Computed values

EuP2Sn2 (space group R-3m)
functional: r²SCAN+rVV10
number of electrons in occupied 5d states per Eu atom: 1.6
number of electrons in occupied 4f states per Eu atom: 6.9
Eu 4f-band center vs. E_F (occupied states): -0.47 eV
number of electrons in occupied 5s states per Sn atom: 1.6
Sn 5s-band center vs. E_F (occupied states): -7.17 eV
number of electrons in occupied 5p states per Sn atom: 2.1